compound  system  functional  remark  highest filled level relative to the wurtzite phase's (aligned at the anions) [eV]  lowest empty level relative to the wurtzite phase's (aligned at the anions) [eV]
zinc blende ZnO with Na on 16.7% of the cation sites and B on 16.7% of the cation sites  stress-free, one quasi-random Zn32Na8B8O48 cell  HSE06 on r2SCAN+rVV10 geometries  not checked against measurements  -0.14  -0.05
zincblende Al0.67Sc0.33N with 2.08% of the anion sites occupied by P  relaxed lattice parameters and positions (zero stress), one Al32Sc16PN47 SQS, no configurational averaging  HSE06 on r2SCAN+rVV10 geometries  not checked against measurements  -0.09  -0.62
Li/Ga co-doped rocksalt ZnO with 25% Li and 25% Ga on the cation sites  relaxed lattice parameters and positions (zero stress), one Zn24Li12Ga12O48 SQS, no configurational averaging  HSE06 on r2SCAN+rVV10 geometries  not checked against measurements  -0.57  0.72
layered hexagonal (held flat) Zn0.67Mg0.33O with uncompensated vacancies on 4.17% of the O sites  relaxed lattice parameters and positions (zero stress), one Zn32Mg16O46 SQS, no configurational averaging  HSE06 on r2SCAN+rVV10 geometries  not checked against measurements  0.90  0.14
planar-constrained layered hexagonal phase of AlN with 4.17% of the cations replaced by Zn and 4.17% of the anions by O  relaxed lattice parameters and positions (zero stress), one Al46Zn2N46O2 SQS, no configurational averaging  HSE06 on r2SCAN+rVV10 geometries  not checked against measurements  0.98  0.36